{"compound": "K8Bi7SbO24", "space_group": "R3", "method": "DFT-HSE06", "calculated band gap E_g [eV]": 2.8}
{"compound": "Be₈Ni₁₆Si₈H", "space_group": "Immm, orthorhombic", "system": "spin polarization neglected", "method": "DFT-r2SCAN", "volume [A^3/atom]": 10}